Simulation summary

r2SCAN+rVV10 predicts that the reaction Si3H8(g) + H* → Si2H5* + SiH4(g) (exchange with a surface group; the molecule's Si atom gives one of its own H atoms to the leaving group, and takes the surface's) at a surface Ge atom next to Si on Si(001)-2x1:H (surface supercell of 2.36 nm²) has a ZPE correction to the activation barrier, relative to the adsorbed state of -0.05 eV, a ΔZPE of the transition state relative to the separated reactants of -0.01 eV, a zero-point energy correction to the adsorption energy before reaction of 0.04 eV and a zero-point energy correction to the reaction energy from the separated reactants to the separated products of 0.00 eV.

harmonic transition-state theory on rev-vdW-DF2 predicts that Al–ligand bond scission in Al(N(CH3)2)Cl* yielding AlCl* and N(CH3)2* on the Al/Ni-terminated (110) surface of NiAl (remark: this method missed its lab check on barriers) has a base-10 logarithm of the forward reaction rate constant in s⁻¹ at 200 °C of 2.4, a base-10 logarithm of the forward reaction rate constant in s⁻¹ at 300 °C of 4.3, a base-10 logarithm of the forward reaction rate constant in s⁻¹ at 400 °C of 5.7 and a 300 °C reverse rate constant per site at unit coverages, log10(k/s⁻¹) of 11.6.

transition-state theory with Eckart tunneling on r2SCAN-D4//ωB97X-D3(BJ) gives the gas-phase reaction CH3CH2OH + SiH(OSiH3)3 → H2 + Si(OSiH3)3(OCH2CH3) (second reactant: a molecular model of a hydride; surface modeled: silica) (remark: not checked against measurements) a log10 of the bimolecular rate constant in cm³/(molecule·s) at 100 °C (high-pressure limit) of -28.9, a log10 of the bimolecular rate constant in cm³/(molecule·s) at 200 °C (high-pressure limit) of -26.1, a log10 of the bimolecular rate constant in cm³/(molecule·s) at 300 °C (high-pressure limit) of -24.2 and a log10 of the bimolecular rate constant in cm³/(molecule·s) at 400 °C (high-pressure limit) of -22.9.

HSE06 predicts that a complex of a substitutional C impurity at the O site and an O vacancy defect in alpha-aluminum(III) oxide (space group R-3c, rhombohedral) (charge +1, spin 1/2, about C1 symmetry, nucleus: C with 4 Al at 1.87 to 2.08 Å, part of the defect and with the most spin) has a smallest-magnitude principal value of the ¹³C hyperfine tensor of -23.1 MHz, a ¹³C hyperfine principal value A_2 (intermediate in magnitude) of -27.6 MHz, a ¹³C hyperfine principal value A_zz (largest in magnitude) of 171 MHz and a part of the ¹³C hyperfine constant a_iso due to core-electron spin polarization of -75.7 MHz.

PBEsol predicts that CuYP2 (space group P4/nmm, tetragonal) (r²SCAN geometry) has an areal ballistic conductance for transport normal to the (001) plane of 0.103 ×10¹⁵ S/m², an areal ballistic conductance for transport normal to the (100) plane of 0.530 ×10¹⁵ S/m², an areal ballistic conductance for transport normal to the (110) plane of 0.459 ×10¹⁵ S/m², an areal ballistic conductance for transport normal to the (101) plane of 0.496 ×10¹⁵ S/m² and an areal ballistic conductance for transport normal to the (111) plane of 0.444 ×10¹⁵ S/m².

r2SCAN+rVV10 gives a free-standing (001) slab of tetragonal (P42/nmc) ZrO2 with 8 cation layers (Miller indices refer to a 3.6 × 3.6 × 5.2 Å cell, 2 O per 26 Å² cell on each surface replaced by 2 F each) (remark: not checked against measurements) a bulk energy of the parent phase with respect to monoclinic P21/c bulk of 60.9 meV per cation.

r²SCAN gives gadolinium-doped wurtzite AlN (33.3% of cation sites) ((0001) epitaxial film, +1% biaxial strain, alloy modeled by one Al32Gd16N48 SQS) (remark: not checked against measurements) a static dielectric constant perpendicular to c at fixed strain of 11.01 and an ε_zz (static, z ∥ c) at constant strain of 14.48.

optB88-vdW on rev-vdW-DF2 geometries predicts that an ordered monolayer of the alkyne C8H6 (Si-H* + R-C≡CH → Si-CH=CHR*, R = phenyl) on H/Si(111) (1 ML, on-top sites) (molecular coverage 5.21 nm⁻², 2 per periodic cell) (remark: this kind of calculation missed its lab check; such changes were mostly too negative) has a work function shift ΔΦ on coating (vacuum-level step, excluding band bending) of -1.15 eV.

r2SCAN-D4//ωB97X-D3(BJ) predicts that the gas-phase ion-pair formation e⁻ + AlCl3(py) → AlCl3⁻ + pyridine⁺ + e⁻ (py: pyridine) (remark: not checked against measurements) has a thermochemical threshold at 0 K of 9.11 eV.

HSE06 on r2SCAN geometries gives a Zn atom (with a share of the trapped electrons; neighbours O at 1.94, 2.03 and 2.13 Å; nearest metal Zn at 2.48 Å; 6.02 Å from the defect) at interstitial H (charge -1; as a hydroxyl; nearest metals Zn at 2.3 Å, In at 2.4 Å, Zn at 2.4 Å, Zn at 2.5 Å and Zn at 2.8 Å) in amorphous InGaZnO4 (a-InGaZnO4) (remark: such values missed their lab check; a learned potential made the glass; it may ionize in a larger cell; metals trap two of the electrons, and in HSE06 such forms are almost never as stable as charge +1; includes a lasting rearrangement of the glass) a ⁶⁷Zn NMR quadrupolar coupling parameter C_Q of -22.6 MHz and a quadrupolar asymmetry of 0.65.

HSE06 gives a substitutional As impurity at the Sb site in zinc-blende aluminium antimonide (zero net charge) an isotropic on-site force constant of As of 9.4 eV/Å².

PBEsol on r2SCAN geometries predicts that Si diffusion via vacancies in titanium(IV) carbide (TiC) (space group Fm-3m, cubic) (replacing titanium, paired with a vacancy on the Ti sublattice, rich limits from elemental solids or vacancy formation energy falling to zero, secondary compounds ignored) (remark: the same calculation in r2SCAN missed its lab check; an upper bound; a lower path may be missing; diffusion in real samples may be far faster) has an activation energy for diffusion including vacancy formation in the titanium-rich limit of 8.76 eV and an activation energy for diffusion including vacancy formation in the carbon-rich limit of 8.09 eV.

B2GP-PLYP-D3(BJ)//ωB97X-D3(BJ) gives the dissociation of gaseous SnF(OH)2 into SnF(OH) and OH (remark: not checked against measurements) a D_0 of 1.59 eV.

r²SCAN predicts that Ta-doped polar orthorhombic (Pca2_1) ZrO2 with Ta on 12.5% of the cation sites and compensating vacancies on 3.12% of the cation sites (zero pressure, one Zr27Ta4O64 SQS) (remark: not checked against measurements) has an average high-frequency dielectric constant ε_∞ of 5.09.

r2SCAN ΔSCF on r2SCAN+rVV10 geometries predicts that a C atom (bonded to H and 2 C; one of 5 alike) of intact adsorbed aniline on clean CoSi2(111) with the surface stacking sequence Si/Co/Si (adsorbed at an areal density of 0.91/nm²) (remark: not checked against measurements) has an E_B(C 1s) + φ(adsorbate-free surface) − E_B(C 1s of aniline gas, site bonded to H and 2 C with heavy atoms at 1.39 and 1.39 Å) of -0.32 eV, an initial-state part of the C 1s shift (relative to C bonded to H and 2 C in gaseous aniline, 1.39 and 1.39 Å from its heavy neighbours, after adding the adsorbate-free surface's work function) of 1.72 eV and a final-state (screening) part of the C 1s shift (relative to C bonded to H and 2 C in gaseous aniline, 1.39 and 1.39 Å from its heavy neighbours, after adding the adsorbate-free surface's work function) of -2.04 eV.

PBE0-D3(BJ)//ωB97X-D3(BJ) predicts that the gas-phase dissociative electron attachment e⁻ + SnCl4(PMe3) → SnCl4⁻ + PMe3 (remark: not checked against measurements) has a thermochemical threshold at 0 K of -1.48 eV.

transition-state theory on optB88-vdW//r2SCAN+rVV10 predicts that the reaction Ru(EtCp)2 → C14H17Ru* + H* (by C-H scission; Ru(EtCp)2 = bis(ethylcyclopentadienyl)ruthenium) at a full inhibitor layer of hexafluoroacetylacetone (enol) (bound by Hhfac → C5HO2F6* + ½ H2; 2.7 per nm²), less one molecule per cell, on clean Cu(111) (lateral cell area 1.48 nm², under 10 Pa of gas) (remark: not checked against measurements; an unconfirmed saddle; assumes that the H is carried off; the inhibitors move aside, over an unknown barrier; with estimated vibrations) has a log10 of the net turnover frequency in s⁻¹ at 150 °C, neglecting competing reactions of -6.5, a log10 of the net turnover frequency in s⁻¹ at 250 °C, neglecting competing reactions of -3.3 and a log10 of the net turnover frequency in s⁻¹ at 350 °C, neglecting competing reactions of -2.7.

PBEsol predicts that a cluster of 3 Fe atoms on the bare monoclinic HfO2(-111) surface (most stable configuration found, no reaction with the surface) (remark: the same calculation in r2SCAN+rVV10 missed its lab check) has an energy per atom relative to the bulk metal of 2.25 eV and a cohesive energy per atom of the adsorbed cluster, including its bonding to the surface, vs. free atoms (positive = bound) of 3.41 eV.

harmonic transition-state theory on r2SCAN+rVV10//rev-vdW-DF2 gives the reaction Ir(CH2CHCH2)3* → Ir(CH2CHCH2)2* + CH2CHCH2* on Ir(111) (remark: the same calculation in rev-vdW-DF2 missed its lab check on barriers; only an estimate, as no saddle converged) a base-10 logarithm of the forward reaction rate constant in s⁻¹ at 200 °C of 12.9, a base-10 logarithm of the forward reaction rate constant in s⁻¹ at 300 °C of 12.9, a base-10 logarithm of the forward reaction rate constant in s⁻¹ at 400 °C of 12.8, a 300 °C reverse rate constant per site at unit coverages, log10(k/s⁻¹) of -17.8 and a log10 of the reaction probability per gas-surface collision at 300 °C of 0.0.

rev-vdW-DF2 predicts that loss of one Br atom from adsorbed AlHBr to the surface, forming AlH* and Br*, on Al-terminated Al3Ti(110) (remark: this method puts whole depositions too far uphill) has a ΔE_rxn (species adsorbed separately) of 0.23 eV.

r2SCAN on HSE06 geometries predicts that a vacancy of Ga next to a vacancy of N in wurtzite GaN (space group P63mc) (charge +1, spin 1/2, about C1 symmetry, nucleus: Ga with 4 N at 1.93 to 1.95 Å, 1.93 Å from the atom with the most spin) (remark: the isotropic part lacks core polarization; in a test radical the isotropic part was over 25% off the all-electron value) has an isotropic hyperfine parameter a(⁶⁹Ga) of -101 MHz and an axial hyperfine coupling constant b of ⁶⁹Ga (with A∥ = a + 2b) of 3.66 MHz.

ωB97M-V/C-PCM//B3LYP-D4 with no outer waters predicts that the aqueous equilibrium [Ru(H2O)6]³⁺ + C5H10NO2S⁻ ⇌ [Ru(C5H10NO2S)(H2O)3]²⁺ + 3 H2O (ligand, in any protonation state: L-methioninate) (remark: the same calculation in ωB97M-V/SMD missed its lab check) has a log K for binding at 25 °C of 49.3.

r2SCAN-D4//ωB97X-D3(BJ) gives electron-impact cracking of RuCl2Br2 gas to RuCl2Br⁺ + Br + 2e⁻ (remark: not checked against measurements; a ground state's spin is unsure) a thermochemical threshold at 0 K of 11.26 eV.

harmonic transition-state theory on rev-vdW-DF2 gives SiI2N(CH3)2* → N(CH3)2* + SiI2* on the Si-terminated (10-11) surface of hexagonal MoSi2 (remark: this method missed its lab check on barriers; the surface itself rearranges; the barrier may be too low, as DFT didn't follow the whole path) a 300 °C reverse rate constant per site at unit coverages, log10(k/s⁻¹) of 6.1.

r²SCAN predicts that an O atom (bonded to 2 In and 1 Ga; to 3 In and 1 Ga without the defect; 1.49 Å from the defect) at interstitial H (charge -1; as a hydroxyl; nearest metals Ga at 2.4 Å, In at 2.5 Å, Ga at 2.6 Å, In at 2.6 Å and In at 2.7 Å) in amorphous In-Ga-O with In:Ga = 2:1 (remark: such values missed their lab check; a learned potential made the glass; metals trap two of the electrons, and in HSE06 such forms are almost never as stable as charge +1) has a C_Q(¹⁷O) of 3.19 MHz and a quadrupolar asymmetry of 0.72.

LC-ωPBE-D3(BJ)/SMD//B3LYP-D4 gives the aqueous cleavage of the Si-O bond of SiF2-O in the ring SiF2O(SiH2O)4 (a cluster model of SiO2) by acid hydrolysis with H3O⁺ (3 further explicit waters, etchant at 1 mol/L, associative path) (remark: this method missed its lab check; the change with temperature is unreliable; probably too high, as the hydronium must stay beside the bond) a log10 k (Eyring, per bond, k in s⁻¹, 80 °C, 1 M etchant) of -0.6 and a log10 k (Eyring, per bond, k in s⁻¹, 160 °C, 1 M etchant) of -0.2.

ωB97M-V//ωB97X-D3(BJ) predicts that the gas-phase dissociation EtCp⁺ → C5H4 (SMILES [C]1C=CC=C1) + C2H5⁺ (parent molecule: ethylcyclopentadienyl radical) (remark: not checked against measurements; a ground state's spin is unsure) has a ΔE of dissociation at 0 K of 4.52 eV.

PBEsol predicts that interstitial H in a heterostructure of monoclinic HfO2(010) between W(110) electrodes (depth in electrode 3.8 Å (from interface 1), sheet density 9.4×10¹³ cm⁻²) (remark: one site in one model) has a QTAIM atomic charge of H of -0.51 e.

ωB97M-V/SMD//B3LYP-D4 predicts that the aqueous cleavage of the Si-O bond of Si(OH)2F-OSiH3 (a cluster model of SiO2) by OH⁻ (2 further explicit waters, etchant at 1 mol/L, associative path) (remark: this method missed its lab check) has an activation free energy at 25 °C (largest rise from the reactants or any earlier minimum) of 55.9 kJ mol⁻¹, a log10 k (Eyring, per bond, k in s⁻¹, 25 °C, 1 M etchant) of 3.0 and a log_10 of the per-bond second-order Eyring rate constant (M⁻¹ s⁻¹) at 25 °C in the dilute limit of 9.3.

CCSD(T)//ωB97X-D3(BJ) predicts that the gas-phase dissociative ionization e⁻ + AlMeCl → AlMe + Cl⁺ + 2 e⁻ (remark: not checked against measurements) has a thermochemical threshold at 0 K of 16.45 eV.

B3LYP-D4/C-PCM predicts that the intermediate in the aqueous cleavage of the Ge-O bond of Ge(OH)2F-OSiH3 (a cluster model of SiGe's oxide) by OH⁻ (3 further explicit waters, etchant at 1 mol/L, associative path; at this point: adduct) has a Ge(central)–O(leaving) bond length of 1.872 Å.

rev-vdW-DF2 gives the conversion of Si2H6* and I* to SiH3SiH2* and HI* on the Si-terminated (210) facet of TiSi (unit cell with b < c < a) (remark: this method missed its lab check; an adsorbate has partly split; the barrier may be far too high, as the path may not begin at the reactant's lowest pose; only an estimate, as no saddle converged) an E_act vs. separately adsorbed reactants of 2.04 eV.